Computed values

We ran r2SCAN+rVV10 with HSE06 band edges on a vacancy on the C sublattice in C18H15CrNO3 in P-1, No. 2 (chemical potentials from equilibrium with the compound's decomposition products, position 2i, (x, y, z) = (0.01, 0.17, 0.91)) and found that its formation energy with Fermi level at valence band top (charge 0) is 0.82 eV, its formation energy with Fermi level at valence band top (charge -1) is 4.05 eV and its formation energy with Fermi level at valence band top (charge -2) is 7.56 eV.